DFT results

formula; symmetry; case; method; result
CdSiP2 chalcopyrite; -; conduction-band electrons; HSE06 + SOC; "maximum PF/τ at room temperature with a Seebeck coefficient of at least 100 μV/K in magnitude 2.6 ×10¹⁰ W/(m K² s); maximum PF/τ at 600 K with a Seebeck coefficient of at least 100 μV/K in magnitude 23 ×10¹⁰ W/(m K² s); maximum PF/τ at 900 K with a Seebeck coefficient of at least 100 μV/K in magnitude 50 ×10¹⁰ W/(m K² s)"
Sr3LaP3; P213; electrons; r2SCAN + SOC; "maximum S²σ/τ at room temperature 11 ×10¹⁰ W/(m K² s); maximum S²σ/τ at 600 K 25 ×10¹⁰ W/(m K² s); maximum S²σ/τ at 900 K 30 ×10¹⁰ W/(m K² s)"